compound, space group, system, method, remark, result
"initially bare Al(111), after adsorbing 10.9 Cl per nm²", -, 0.83 nm² cell, r2SCAN+rVV10, "a rebuilt layer, which a real surface needn't reach", mean Bader charge (added Cl bonded to 1 Al) -0.82 e; mean Cl-Al bond length (added Cl bonded to 1 Al) 2.097 Å
gas-phase silylation reaction TiCl4 + SiHCl3 → Ti(SiCl3)Cl3 + HCl, -, -, r2SCAN-D4//ωB97X-D3(BJ), not checked against measurements, reaction enthalpy at 298 K 167.5 kJ/mol
interstitial B at the (112)[1-10] symmetric tilt grain boundary in C11b MoSi2, -, solute coverage 4.89 atoms/nm², PBEsol + Landauer transport, "the same calculation in r2SCAN missed its lab check on pure metals' clean boundaries; the functionals differ widely on the added resistance; may not be converged; sensitive to the cell, as the crystal has few channels", specific resistance added to the clean boundary's -3.3 fΩ m²; specific resistance 10.4 fΩ m²; mean electron reflection probability 60.1 %; Landauer conductance per area 0.05771 ×10¹⁵ S/m²
TlMo3Te3, P63/m, r2SCAN structure, LAK, "without dispersion, so weakly bound layers or chains may lie too far apart; its Fermi surface is small, so slight doping could change this greatly", "product ρλ of resistivity and mean free path (constant mean free path, along a) 8730 ×10⁻¹⁶ Ω m²; product ρλ of resistivity and mean free path (constant mean free path, along c) 52.9 ×10⁻¹⁶ Ω m²; product ρλ of resistivity and mean free path (constant mean free path, from the conductivity's mean over directions) 157 ×10⁻¹⁶ Ω m²"
IrPdB, Fdd2, "r²SCAN meta-GGA geometry, axes labelled b, a, c from longest to shortest", LAK, -, "product ρλ of resistivity and mean free path (constant mean free path, along a) 14.5 ×10⁻¹⁶ Ω m²; product ρλ of resistivity and mean free path (constant mean free path, along b) 26.0 ×10⁻¹⁶ Ω m²; product ρλ of resistivity and mean free path (constant mean free path, along c) 14.6 ×10⁻¹⁶ Ω m²; product ρλ of resistivity and mean free path (constant mean free path, from the conductivity's mean over directions) 17.1 ×10⁻¹⁶ Ω m²"
I in place of one Rh atom in the top plane of the Rh(111) surface, -, I relaxes off the site, RPBE on rescaled rev-vdW-DF2 geometries, the same calculation in rev-vdW-DF2 missed its lab check on pure metals, "substitution energy (I taken from gaseous HI minus ½ H2, Rh returned to solid Rh) -0.41 eV; segregation energy (from the like site 4.3 Å deep, negative if this site is favored) -3.22 eV"
Si2H6 adsorbate on hexagonal La2O3(0001) bearing 10.0 OH per nm² from hydroxylation, -, "molecular adsorption, coverage 0.83 nm⁻²", r2SCAN+rVV10, "one of several forms of this termination; the surface is metastable, as it has a lower form; some Bader basins are ill defined", net Bader charge on the adsorbate -0.02 e
the reaction SiH4* + I* → SiH3* + HI* on Si-terminated TaSi2(10-12), -, -, harmonic transition-state theory on r2SCAN+rVV10//rev-vdW-DF2, "the same calculation in rev-vdW-DF2 missed its lab check on barriers; the barrier may be far too high, as the path may not begin at the reactant's lowest pose", "log10 of the backward rate constant in s⁻¹ (300 °C, per site at unit coverages) 9.3"
the 180° domain wall on (100) in tetragonal PbTi0.500Hf0.500O3, -, one random arrangement of 180 sites, r2SCAN+rVV10, not checked against measurements, "wall energy 95 mJ/m²; mean barrier for the wall to move one step, held flat 15 mJ/m²"
alpha-quartz SiO2, P3221, "As on Si's site next to interstitial F, in its lowest form at each charge", HSE06 hybrid DFT, not checked against measurements, lowest principal value of the elastic dipole (positive if it expands the crystal) (charge 0) 3.4 eV; middle principal value of the elastic dipole (positive if it expands the crystal) (charge 0) 4.7 eV; highest principal value of the elastic dipole (positive if it expands the crystal) (charge 0) 9.6 eV
C2H6* → C2H5* + H* on the Al-terminated RuAl(100) surface, -, -, r2SCAN+rVV10//rev-vdW-DF2, the same calculation in rev-vdW-DF2 missed its lab check, activation barrier from the adsorbed reactant 1.44 eV; energy of the transition state relative to the gas-phase reactant 1.23 eV
TaF5 adsorbed on the Al-terminated Al3Ta(110) surface, -, -, r2SCAN+rVV10//rev-vdW-DF2, the same calculation in rev-vdW-DF2 missed its lab check on binding energies, harmonic free energy of adsorption at 10 Pa (200 °C) -1.14 eV; harmonic free energy of adsorption at 10 Pa (300 °C) -0.86 eV; harmonic free energy of adsorption at 10 Pa (400 °C) -0.57 eV
third transition state in the aqueous cleavage of the Si-N bond of Si(NH2)2F-NHSiH3 (a cluster model of silicon nitride) by HO2⁻ (keeping its O-O bond), -, "3 further explicit waters, etchant at 1 mol/L, associative path; at this point: Si-N breaks", ωB97M-V/SMD//B3LYP-D4, -, Si-N Wiberg bond order (bond to the leaving group) 0.08; intrinsic atomic orbital charge on the central Si 1.87 e; intrinsic atomic orbital charge on the leaving N -1.04 e
Ga-Zn-O in the amorphous phase (Ga:Zn at. ratio 1:2), -, "Ga atom (with a share of the trapped electrons; neighbours O at 1.89, 1.91 and 1.96 Å; nearest metal Zn at 2.38 Å; 5.68 Å from the defect) at interstitial H (charge -1; as a hydroxyl; nearest metals Zn at 2.4 Å, Ga at 2.5 Å, Zn at 2.5 Å, Zn at 2.5 Å and Ga at 3.0 Å)", r2SCAN meta-GGA, "not checked against measurements; a learned potential made the glass; metals trap two of the electrons, and in HSE06 such forms are almost never as stable as charge +1; without the cell's charged background, about 0.2 eV higher per unit of positive charge; with the core hole its sign may differ", initial-state Ga 1s binding-energy shift (relative to its element's mean in the defect-free film) -0.60 eV; initial-state Ga 1s binding-energy shift (relative to the same atom without the defect) -0.86 eV
clean Cu(111) surface, -, "reaction HfCp2Cl2 → C10H9Cl2Hf* + H* (by C-H scission; HfCp2Cl2 = dichlorobis(cyclopentadienyl)hafnium), 0.88 nm² surface unit cell, gas-phase pressure of 10 Pa", transition-state theory on optB88-vdW//r2SCAN+rVV10, r2SCAN+rVV10 missed its lab check on sticking probabilities; assumes that the H is carried off, "log10 of the net rate per site in s⁻¹, ignoring competing reactions (150 °C) -8.1; log10 of the net rate per site in s⁻¹, ignoring competing reactions (250 °C) -6.8; log10 of the net rate per site in s⁻¹, ignoring competing reactions (350 °C) -5.9; log10 of the net rate per site in s⁻¹, ignoring competing reactions (450 °C) -5.2"
surface dissociation AlH3(N(CH3)3)* → AlH3* + N(CH3)3* on NiAl(110) with Al/Ni termination, -, -, harmonic transition-state theory on r2SCAN+rVV10//rev-vdW-DF2, "the same calculation in rev-vdW-DF2 missed its lab check on barriers; only an estimate, as no saddle converged", "log10 of the forward rate constant in s⁻¹ (200 °C) 5.3; log10 of the forward rate constant in s⁻¹ (300 °C) 6.9; log10 of the forward rate constant in s⁻¹ (400 °C) 8.1; log10 of the backward rate constant in s⁻¹ (300 °C, per site at unit coverages) 9.6; log10 of the reaction probability per collision from the gas (300 °C) 0.0"